Calculated properties

crystal	symmetry	system	functional	remark	result
interstitial Co atom in amorphous SiOC with 9% C and no H	-	total charge +2, E_F halfway between the band edges, sample mean over cells with the metal at each cell's lowest-energy site	PBEsol on r2SCAN geometries	not checked against measurements; the glass is a bond-switching model	solution energy with respect to elemental bulk Co 4.78 eV; insertion energy relative to an isolated Co atom -1.04 eV
vanadium(III) nitride (VN)	P-6m2	rhenium on the vanadium site	PBEsol on r2SCAN geometries	not checked against measurements	dissolution energy of Re with elemental bulk Re and V as reference states 2.06 eV
aluminium (Al)	Fm-3m	substitutional antimony	PBEsol on r2SCAN geometries	not checked against measurements	Sb defect formation energy (reference: elemental bulk Sb) 1.00 eV
amorphous InGaZnO4	-	one Kr atom, at one cell's lowest site, centred 1.2 Å from the nearest atom of the undisturbed glass, closest contact Kr to O 2.70 Å	r2SCAN on r2SCAN+rVV10 geometries	not checked against measurements; a learned potential made the glass; bonds of the glass change	insertion energy (from the gas phase, negative when bound) 2.24 eV
amorphous SiO2 with one OH group per six Si atoms (Si36O75H6 model)	-	one Cl2 molecule, most favorable site in one cell, center to nearest glass atom 2.83 Å before insertion, shortest contact after insertion 2.58 Å for Cl–O	r2SCAN on r2SCAN+rVV10 geometries	not checked against measurements; the glass is a bond-switching model	insertion energy (from the gas phase, negative when bound) -0.01 eV
N3Nb4	I4/mmm	hydrogen in an interstitial position, ground-state configuration, H adjacent to 6 Nb, H2 gas as the H reservoir	DFT (r2SCAN)	not checked against measurements	E_sol (no ZPE) -0.46 eV; ZPE-corrected solution energy -0.45 eV
N6Ta5	P63/mcm	scandium on the tantalum site, energetically preferred site among the inequivalent ones	RPBE on r2SCAN geometries	not checked against measurements	dissolution energy of Sc with elemental bulk Sc and Ta as reference states -2.60 eV
ScAl	Pm-3m	In on Sc's site, rich limits set by the pure elements or spontaneous vacancies, ignoring other compounds	PBEsol on r2SCAN geometries	not checked against measurements	dissolution energy of In from bulk In (Sc-rich) 1.26 eV; dissolution energy of In from bulk In (Al-rich) 0.32 eV
silicon-rich hydrogenated amorphous silicon nitride (SiN:H) with 13% H (modelled as Si52N56H16)	-	one HF molecule, at one cell's lowest site, centred 2.32 Å from the nearest atom of the undisturbed glass, closest contact H to N 1.67 Å	r2SCAN+rVV10	not checked against measurements; the glass is a bond-switching model; for the intact gas, which may also react with the glass	insertion energy (from the gas phase, negative when bound) -0.73 eV; ZPE term in the dissolution energy 0.06 eV
hafnium metal (Hf)	P63/mmc	substitutional tantalum	optB86b-vdW on r2SCAN geometries	not checked against measurements	Ta defect formation energy (reference: elemental bulk Ta) 0.59 eV
zirconium disilicide (ZrSi2)	Cmcm	aluminum on the silicon site, lowest-energy inequivalent site, rich limits bounded by the elemental phases or spontaneous vacancy formation, competing compounds not considered	PBEsol on r2SCAN geometries	not checked against measurements	dissolution energy of Al from bulk Al (Zr-rich) -1.07 eV; dissolution energy of Al from bulk Al (Si-rich) 0.07 eV
AlN2Ti	I41/amd	V_Al–B complex, B with 3 N neighbours, one Ti atom relocated onto the Al sublattice, energy includes vacancy creation, μ(B) from α-rhombohedral B, μ(Al) from pure Al	RPBE on rescaled r2SCAN geometries	not checked against measurements	E_sol (no ZPE) 2.19 eV
Al3Ni2	P-3m1	lithium on the aluminum site, energetically preferred site among the inequivalent ones	optB86b-vdW on r2SCAN geometries	not checked against measurements	dissolution energy of Li with elemental bulk Li and Al as reference states 1.29 eV
an extra Be atom in organosilicate glass (SiCOH) with two methyl groups to three Si	-	charge +2, Fermi level at mid-gap, mean over cells' lowest sites	HSE06 on r2SCAN geometries	not checked against measurements; the glass is a bond-switching model	insertion energy relative to an isolated Be atom -2.44 eV
Ag interstitial in a-Ru46W28N26	-	relaxed from the largest voids, site-averaged	RPBE on r2SCAN geometries	not checked against measurements; a learned potential made the glass; the glass settled further at some sites	solution energy with respect to elemental bulk Ag 1.30 eV
AuAl2	Fm-3m	Bi on Au's site	RPBE on r2SCAN geometries	not checked against measurements	dissolution energy of Bi with elemental bulk Bi and Au as reference states 2.86 eV